Computed values

Crystal  System  Method  Remark  Result
S substituting for Co at the coincidence interface of B20 CoSi(001) with two sheets of graphene  a single solute atom per 0.77 nm², 4:15 in-plane cell ratio, misoriented by 15°, graphene strained 0.8%/-3%  rev-vdW-DF2  not checked against measurements; an idealized interface, with no sites tried inside the graphene; the interface was relaxed in a higher electronic state; the solute relaxes over 1 Å off that site  impurity segregation energy at the most favourable site with respect to a substitutional lattice site in bulk CoSi (negative = exothermic) -4.22 eV
β-Si3N4(0001) surface with 6.0 NH2/nm² and 6.0 NH/nm²  reaction N-H* + MoCl5 → N-MoCl4* + HCl (first ligand exchange), periodic surface cell, 1.50 nm²  r²SCAN+rVV10  not checked against measurements; other bonds change too  E(separated products) − E(separated reactants) -1.80 eV